Computed values

When a Te-on-Se substitution (next to 2 Mo and 1 W) in NbW2MoSe8 (niobium tungsten molybdenum selenide) (space group #25) (substituted fraction x = 1/16) is calculated with PBE (remark: doubtful), the average DOS within approximately ±0.4 eV of the Fermi level is 0.275 states/eV per atom.
When NbTi3O8 (space group Cmmm) is calculated with PW91+U (remark: doubtful), the average DOS within approximately ±0.4 eV of the Fermi level is 0.334 states/eV per atom.